DFT results

crystal  symmetry  system  functional  remark  result
RuPd₄AlI₂  -  two-dimensional (2D) nanosheet, +3% equibiaxial in-plane strain  DFT (PBEsol)  -  density of electronic states g(E) within roughly 0.2 eV on either side of the Fermi level 0.975 states/eV per atom; ΔE vs. the undeformed cell 13.06 meV per atom; average in-plane stress (tensile positive) 2.996 N/m
Pb2Si3  Cm  -  DFT (PBEsol)  doubtful  density of electronic states g(E) within roughly 0.2 eV on either side of the Fermi level 0.081 states/eV per atom
V₂Ir₃Cu₃  P4̄m2, no. 115  -  MS2  -  density of electronic states g(E) within roughly 0.2 eV on either side of the Fermi level 0.632 states/eV per atom; DOS spin polarization near EF 62.97 %; largest atomic spin magnetic moment 1.243 Bohr magnetons
CoNbAl6  C2/m  on the lattice of TiNbAl6  DFT (PBEsol)  -  density of electronic states g(E) within roughly 0.2 eV on either side of the Fermi level 0.488 states/eV per atom